formula & space group & method & remark & computed E$_{g}$ [eV] \\
\hline
monoclinic OsFr$_{5}$O$_{6}$ & C2/m, #12 & HSE06 & - & 1.23 \\
rhombohedral InLi$_{2}$RbBr$_{6}$ & R$\bar{3}$, #148 & HSE06 & - & 4.14 \\
monoclinic SnK$_{3}$Se$_{3}$ & P2$_{1}$/c, #14 & HSE06 & - & 2.58 \\
monoclinic Mn$_{2}$BiNaCl$_{8}$ & P2/m, #10 & r2SCAN+U+rVV10 & - & 3.36 \\
Ca2BiMnO6 & P21/m & HSE06 & - & 1.60 \\
monoclinic YAgCsBr$_{5}$ & C2/c, #15 & r2SCAN+rVV10 & - & 3.31 \\
orthorhombic HgTlAsS$_{3}$ & Cmce, #64 & HSE06 & - & 2.07 \\
RbCaCoCl5 & C2/c & HSE06 & - & 4.77 \\
tetragonal Mg$_{2}$KCsAs$_{2}$ & P4mm, #99 & r2SCAN+rVV10 & - & 1.59 \\
NaPH & P1 & HSE06 & - & 2.82 \\
triclinic C$_{10}$H$_{10}$N$_{8}$Ni & P$\bar{1}$, #2 & HSE06 & - & 3.58 \\
rhombohedral HoSm$_{3}$Li$_{4}$Se$_{8}$ & R$\bar{3}$m, #166 & r2SCAN & 4f levels left out & 1.81 \\